Computed values

Calculations on a pair made of an Y substitutional on Al and a Zn substitutional on Al in wurtzite aluminum nitride (space group P6₃mc, No. 186) (Q = 0, S = 1/2, point group ~Cs) with DD-PBE0 on HSE06 geometries yield a net spin on all the Al atoms of 0.00 electrons, a net spin on all the N atoms of 0.94 electrons, a net spin on all the Y atoms of 0.03 electrons and a net spin on all the Zn atoms of 0.03 electrons. With PBEsol, we obtain for interstitial Au (Auᵢ) diffusion in BN (boron nitride) (space group F4̄3m, No. 216) (path: the lowest for long-range travel, charge +1) (remark: not checked against measurements) a lowest principal value of the saddle's elastic dipole less the ground state's orientation average (positive if it expands the crystal) of -21.4 eV, a middle principal value of the saddle's elastic dipole less the ground state's orientation average (positive if it expands the crystal) of 7.1 eV and a highest principal value of the saddle's elastic dipole less the ground state's orientation average (positive if it expands the crystal) of 32.9 eV. Calculations on an In atom (bonded to 6 O; 2.81 Å from the defect) at interstitial H (charge +1; as a hydroxyl; nearest metals Ga at 2.5 Å, In at 2.6 Å, Ga at 2.6 Å, In at 2.7 Å and In at 2.8 Å) in amorphous In-Ga-Zn oxide (In:Ga:Zn = 3:2:1) with r²SCAN (remark: not checked against measurements; a learned potential made the glass; without the cell's charged background, about 0.2 eV higher per unit of positive charge; with the core hole its sign may differ) yield an initial-state In 1s binding-energy shift (relative to its element's mean in the defect-free film) of -0.30 eV and an initial-state In 1s binding-energy shift (relative to the same atom without the defect) of 0.10 eV. Calculations on an N atom (bonded to N and O) of intact adsorbed N2O on (001) facet of monoclinic-phase HfO₂, fluorinated to 7.6 bridging F per nm² (0.95 nm⁻² coverage) with HSE06 ΔSCF on r²SCAN+rVV10 geometries (remark: not checked against measurements; one of several forms of this termination; the surface is metastable, as it has a lower form; less sure, as electrons probably drifted into a level that the hole pulls down) yield a core-level N 1s binding-energy shift (relative to N bonded to N and O in gaseous N2O) of -0.67 eV. Calculations on the recoil ejection of Au from the surface of adsorbate-free Au(100) (4.465 eV of kinetic energy imparted along the outward normal to the outermost Au, bound to the surface by 8 Au–Au bonds, 1.35 nm² supercell at 0 K, one MD run) with r²SCAN molecular dynamics yield a rise of the Au (at 24.9 fs) of 0.51 Å, a rise of the Au (at 52.64 fs) of 1.05 Å, a rise of the Au (at 83.38 fs) of 1.58 Å, a rise of the Au (at 112.35 fs) of 2.03 Å, a rise of the Au (at 154.35 fs) of 2.56 Å and a rise of the Au (at 202.35 fs) of 3.05 Å. Calculations on the reaction Mo(CH2CHCH2)Cp(CO)2* → Mo(CH2CHCH)Cp(CO)2* + H* on Mo(110) precovered with 11.4 O per nm² (supercell area of 1.75 nm²) with rev-vdW-DF2 (remark: the layer has a lower arrangement that the search missed; the layer rearranges into a higher form than its reference, and a lower one may exist) yield a C-H distance in the transition state (breaking bond) of 1.76 Å, a magnitude of the transition state's imaginary frequency (rigid slab) of 83 cm-1, a net Bader charge on the adsorbate in the transition state of -1.76 e and a zero-point correction to the forward barrier of -0.09 eV. Calculations on a pair made of a C substitutional on O and a Ga substitutional on In in c-indium oxide (charge +3, spin 1/2, on the In site with 6 O at a mean 2.19 Å, about C1 symmetry, nucleus: In with 5 O at 2.09 to 2.31 Å, 3.4 Å from the atom with the most spin) with HSE06 (remark: probably depends on the cell's size; the isotropic part lacks core polarization) yield a principal ¹¹⁵In hyperfine value (smallest in size) of 241 MHz, a principal ¹¹⁵In hyperfine value (middle in size) of 241 MHz and a principal ¹¹⁵In hyperfine value (largest in size) of 244 MHz. Calculations on the aqueous-phase deprotonation step [Ni(CH₂N₅)₂(H₂O)₄] → [Ni(CH₂N₅)₂(OH)(H₂O)₃]⁻ + H⁺ (ligand, in any protonation state: 5-aminotetrazolate) with ωB97M-V/SMD//B3LYP-D4 with 12 explicit outer waters (remark: this method missed its lab check; the method's mean absolute error on like measurements is 1.6 log units; a species may have a lower form) yield a pKa at 25 °C of 9.5 and a standard Gibbs energy of reaction at 25 °C of 54.4 kJ/mol. With HSE06, we obtain for a pair made of a F substitutional on O and a Mg substitutional on Ti in anatase (titanium dioxide) (charge 0, spin 1/2, about C2v symmetry, nucleus: Mg with 5 O at 2.03 to 2.17 Å and 1 F at 2.08 Å, part of the defect, 2.17 Å from the atom with the most spin) (remark: this charge is never the stable one; the isotropic part lacks core polarization) a principal ²⁵Mg hyperfine value (smallest in size) of 0.99 MHz, a principal ²⁵Mg hyperfine value (middle in size) of 1.75 MHz and a principal ²⁵Mg hyperfine value (largest in size) of 1.79 MHz. With r²SCAN+rVV10, we obtain for layered hexagonal AlN co-doped with 16.7 cat% Zn and 16.7 cat% Si, held flat (lattice-matched in plane to wurtzite (0001), biaxially strained by -3%, one SQS supercell (Al₃₂Zn₈Si₈N₄₈)) (remark: not checked against measurements) a lattice constant a of 3.005 Å and a lattice constant c of 5.123 Å. With r²SCAN on HSE06 geometries, we obtain for a pair made of a Ge substitutional on Y and a N substitutional on O in cubic yttrium oxide (space group Ia3̄, No. 206) (charge +1, spin 1/2, on the Y site with 6 O at a mean 2.28 Å, about C1 symmetry, nucleus: O with 4 Y at 2.22 to 2.36 Å, 3.16 Å from the atom with the most spin) a quadrupole coupling eQVzz/h of ¹⁷O of 0.98 MHz and a net spin on the atom (in its Voronoi cell) of 0.021 electrons. Calculations on an O atom (bonded to 2 In and 2 Zn; 3.19 Å from the defect) at an O vacancy (charge +2; the missing O was bonded to 2 In and 1 Zn; nearest metals Zn at 2.3 Å, In at 2.3 Å, In at 2.5 Å, Zn at 3.0 Å and Zn at 3.1 Å) in indium zinc oxide (amorphous, 5 In per 1 Zn) with r²SCAN (remark: such values missed their lab check; a learned potential made the glass) yield a quadrupole coupling C_Q of ¹⁷O of 3.04 MHz and a field-gradient asymmetry η of 0.32. Calculations on an ordered monolayer of the phosphonic acid C12H24F3O3P (R-PO(OH)2 → RPO3H* + H*, R = 12,12,12-trifluorododecyl, H* on a surface anion) on bare GaN(10-10) (2.43 molecules per nm², 2 per cell) with rev-vdW-DF2 (remark: not checked against measurements; protons moved, so the layer isn't quite the equation's product) yield a reaction energy per molecule (from the uncoated surface and the gas, negative if favourable) of -5.98 eV and a reaction energy per area (from the uncoated surface and the gas, negative if favourable) of -14.5 eV/nm². With r²SCAN, we obtain for an In atom (neighbours O at 2.08, 2.09, 2.10, 2.14 and 2.20 Å; nearest metal In at 3.16 Å; 4.67 Å from the defect) at an O vacancy (charge +1; the missing O was bonded to 2 In and 1 Ga; nearest metals Ga at 1.7 Å, In at 2.3 Å, In at 2.4 Å, In at 3.1 Å and Ga at 3.5 Å) in amorphous In-Ga oxide (In:Ga = 3:1) (remark: not checked against measurements; a learned potential made the glass; this method's Ga and In couplings were 30 to 70% too small in two measured radicals; the isotropic part lacks core polarization; this form is never the stable one in HSE06) an isotropic ¹¹⁵In hyperfine coupling of 55.2 MHz, a principal ¹¹⁵In hyperfine value (smallest in size) of 52.9 MHz, a principal ¹¹⁵In hyperfine value (middle in size) of 53.3 MHz and a principal ¹¹⁵In hyperfine value (largest in size) of 59.5 MHz. With harmonic transition-state theory on rev-vdW-DF2, we obtain for the reaction Sc(CH3C(O)CHC(CH2)O)(acac)* → Sc(acac)* + CH3C(O)CHC(CH2)O* on Sc/Si-terminated ScSi(010) (axes c < a < b) (acac: acetylacetonate) (remark: this method missed its lab check on barriers; only an estimate, as no saddle converged) a log10 of the forward rate constant in s⁻¹ (200 °C) of -10.4, a log10 of the forward rate constant in s⁻¹ (300 °C) of -6.4, a log10 of the forward rate constant in s⁻¹ (400 °C) of -3.6 and a log10 of the backward rate constant in s⁻¹ (300 °C, per site at unit coverages) of 8.3. With r²SCAN+rVV10//rev-vdW-DF2, we obtain for the reaction TiI4* + SiI3* → TiI3* + SiI4* on Si/Ti-terminated Ti5Si3(0001) (remark: the same calculation in rev-vdW-DF2 missed its lab check; run without spin, with rev-vdW-DF2's change with spin added; the program warned about an electronic state; the barrier may be far too high, as the path may not begin at the reactant's lowest pose) an activation barrier from the separately adsorbed reactants of 3.68 eV. Calculations on [Hf(C₆H₄O₂)₂(OH)₂]²⁻(aq) (distorted octahedral, singlet, ligand bound by 4 phenolic O; ligand, in any protonation state: catecholate) with B3LYP-D4/C-PCM with no outer waters yield a shortest bond length from Hf to the ligand's phenolic O of 2.137 Å, a longest bond length from Hf to the ligand's phenolic O of 2.156 Å and a bond length from Hf to hydroxide of 2.058 Å. Calculations on Cu on Ga's site in zinc-blende GaSb (space group F-43m) (net spin 1 μB at charge -1 and 0 μB at charge -2) with HISS (remark: depends on the cell's size; such values missed their lab check) yield an emission width at 0 K (electron capture at charge -1) of 0.07 eV and an emission width at 0 K (hole capture at charge -2) of 0.05 eV. With rev-vdW-DF2, we obtain for the reaction MoF6* → MoF5* + F* on Si-terminated tetragonal MoSi2(112) precovered with 19.4 Mo per nm² (1.24 nm² cell) (remark: this method missed its lab check on clean surfaces' barriers; an adsorbed state may be short-lived; further bonds break past the saddle) an activation barrier from the adsorbed reactant of 0.06 eV. Calculations on a random distribution of Mo on the Ni sublattice of NiAl (nickel monoaluminide) (space group Pm3̄m, No. 221) (c = 11.8/100 per lattice site, or 24% relative to Ni sites only) with PBEsol yield a shortest distance from Mo to the nearest Mo of 2.44 Å, a shortest distance from Mo to the nearest Ni of 2.73 Å, a shortest distance from Mo to the nearest Al of 2.48 Å, a shortest distance from Ni to the nearest Ni of 2.66 Å, a shortest distance from Ni to the nearest Al of 2.35 Å and a shortest distance from Al to the nearest Al of 2.64 Å. With r²SCAN on HSE06 geometries, we obtain for a pair made of a C substitutional on O and a Si substitutional on Hf in HfZrO₄ (HZO) (space group Pc, No. 7) (polar orthorhombic phase, Hf and Zr in alternate (001) planes, charge -1, spin 1/2, on the O site with 2 Hf and 2 Zr at a mean 2.19 Å, about C1 symmetry, nucleus: O with 1 Si at 1.68 Å and 2 Zr at 2.07 to 2.27 Å, 2.64 Å from the atom with the most spin) (remark: this charge is never the stable one) a quadrupole coupling eQVzz/h of ¹⁷O of 2.99 MHz and a net spin on the atom (in its Voronoi cell) of 0.033 electrons. Calculations on the reaction WO2Cl2* + Si* → WO2Cl* + SiCl* on Si-terminated tetragonal WSi2(112) precovered with 12.9 O per nm² (supercell area of 1.24 nm²) with optB88-vdW//rev-vdW-DF2 (remark: the same calculation in rev-vdW-DF2 missed its lab check on clean surfaces' barriers; the surface itself rearranges; the layer rearranges into a higher form than its reference, and a lower one may exist; an adsorbed state may be short-lived; the barrier may be far too high, as the path may not begin at the reactant's lowest pose; may include a further rebuilding of the surface; only an estimate, as no saddle converged) yield a reverse activation barrier from the separately adsorbed products of 4.31 eV. With r²SCAN, we obtain for interstitial F in amorphous Ga-Zn-O with an Ga/Zn atomic ratio of 1/2 (site where it relaxes to a fluoride ion in the -1 charge state, d(F–Ga) = 1.96 Å, d(F–Zn) = 2.05, 2.42 Å, EF = EC, μ_F = ½E(F₂)) (remark: a learned potential made the glass; not checked against measurements; one site in one model) a formation energy (charge -1) of -3.19 eV. With r²SCAN+rVV10, we obtain for the reaction O-H* + Ta(OEt)5 → O-Ta(OEt)4* + EtOH (first ligand exchange) on α-Al₂O₃(0001) bearing 15.3 bridging OH per nm² (hydroxylated) (cell area 1.37 nm²) a length of the new Ta-O bond in the product of 1.88 Å.